formula  system  functional  remark  energy of the transition state relative to the neutral passivated site alone and a hole at the valence edge of 4H-SiC [eV]
C dangling bond back-bonded to three Si atoms near the interface of SiO₂ on the polar faces of 4H-SiC (model 3)  0.7 Å into the 4H-SiC from interface 2, the C face, (000-1), of 4H-SiC against SiO2, total charge +1, reaction: C-H → bare C + H in a nearby bond  r2SCAN meta-GGA  one path at one site in one model; the bonds that change differ from those named; the same calculation in HSE06 missed its lab check  3.49